Calculated properties

| compound | case | theory | remark | result |
|---|---|---|---|---|
| low-density amorphous structure of InGaZnO4 at 4.75 grams per cubic centimetre | O atom (bonded to 2 In, 1 Ga and 1 Zn; 3.60 Å from the defect) at interstitial H (charge +1; as a hydroxyl; nearest metals Zn at 2.5 Å, Ga at 2.6 Å, Zn at 2.6 Å, In at 2.6 Å and In at 2.8 Å) | r2SCAN meta-GGA | such values missed their lab check; a learned potential made the glass | ¹⁷O quadrupolar coupling constant C_Q -2.00 MHz; EFG asymmetry parameter η 0.76 |
| non-crystalline In–Ga–Zn oxide with [In]:[Ga]:[Zn] = 1:3:2 | O atom (bonded to 2 Ga and 2 Zn at 1.90 to 2.14 Å), quenched sample no. 1, free of defects | r2SCAN with semicore states | such values missed their lab check; a learned potential made the glass | ¹⁷O quadrupolar coupling constant C_Q -3.05 MHz |
| non-crystalline In–Ga–Zn oxide with [In]:[Ga]:[Zn] = 2:2:1 | O atom (bonded to 2 In and 1 Ga; 2.14 Å from the defect) at interstitial H (charge -1; as a hydroxyl; nearest metals Ga at 2.7 Å, In at 2.7 Å, In at 2.8 Å, In at 2.9 Å and In at 3.1 Å) | r2SCAN meta-GGA | such values missed their lab check; a learned potential made the glass; metals trap two of the electrons, and in HSE06 such forms are almost never as stable as charge +1 | ¹⁷O quadrupolar coupling constant C_Q 5.37 MHz; EFG asymmetry parameter η 0.23 |
| non-crystalline In–Ga–Zn oxide with [In]:[Ga]:[Zn] = 3:1:2 | O atom (bonded to 3 In and 1 Zn; 2.83 Å from the defect) at an O vacancy holding one H (charge +1; as H on metal; the missing O was bonded to 3 In; nearest metals In at 2.0 Å, In at 2.3 Å, In at 2.5 Å, Zn at 3.6 Å and In at 3.7 Å) | r2SCAN meta-GGA | such values missed their lab check; a learned potential made the glass | ¹⁷O quadrupolar coupling constant C_Q -2.52 MHz; EFG asymmetry parameter η 0.54 |
| amorphous In-Ga-Zn oxide (In:Ga:Zn = 3:1:1) | O atom (bonded to 3 In; 3.47 Å from the defect) at an O vacancy holding one H (charge +1; as H on metal; the missing O was bonded to 3 In and 1 Ga; nearest metals Ga at 2.0 Å, In at 2.3 Å, In at 2.4 Å, In at 2.5 Å and In at 2.9 Å) | r2SCAN meta-GGA | such values missed their lab check; a learned potential made the glass | ¹⁷O quadrupolar coupling constant C_Q 4.89 MHz; EFG asymmetry parameter η 0.63 |
| In-Ga-O in the amorphous phase (In:Ga at. ratio 1:1) | O atom (bonded to 3 In and 1 Ga; to 2 In and 1 Ga without the defect; 2.98 Å from the defect) at an O vacancy holding two H (charge 0; as two H on metals; the missing O was bonded to 1 In and 2 Ga; nearest metals Ga at 1.9 Å, Ga at 2.0 Å, In at 2.2 Å, In at 3.2 Å and Ga at 3.2 Å) | r2SCAN meta-GGA | such values missed their lab check; a learned potential made the glass | ¹⁷O quadrupolar coupling constant C_Q 2.31 MHz; EFG asymmetry parameter η 0.54 |
| non-crystalline In–Ga–Zn oxide with [In]:[Ga]:[Zn] = 2:1:1 | O atom (bonded to 1 In and 2 Ga at 1.86 to 2.13 Å), quenched sample no. 5, free of defects | r2SCAN with semicore states | such values missed their lab check; a learned potential made the glass | ¹⁷O quadrupolar coupling constant C_Q 4.89 MHz |